Simulation summary

| formula | symmetry | theory | remark | energy of mixing from MnB2 and WB2 in the R-3m structure [meV/atom] |
|---|---|---|---|---|
| MnW3B8 | Pm | r²SCAN-L | doubtful: it includes the strain energy of another functional's geometry | 10.06 |